Calculated properties

optPBE-vdW run on CuGeAs2 (I-42d) finished: density of states within about 0.4 eV of the Fermi level = 0.457 states/eV per atom
r2SCAN+D3(BJ) run on Cd2 N2 S3 Se3 (P1, no. 1) finished: density of states within about 0.4 eV of the Fermi level = 0.179 states/eV per atom, highest zone-centre vibration of the computed cell = 793.8 cm⁻¹, energy of mixing from CdNSe3 and CdNS3 in the R-3 structure = -3.177 meV/atom